Calculated properties

## zirconium nitride fluoride (P2$_1$/c)
HSE06 results
κ$_{ph}$ at 300 K along the most thermally conductive direction, from the BTE at the HSE06 level: 8.06 W m⁻¹ K⁻¹

## Nb2O5 (C2)
HSE06 results
κ$_{ph}$ at 300 K along the most thermally conductive direction, from the BTE at the HSE06 level: 4.30 W m⁻¹ K⁻¹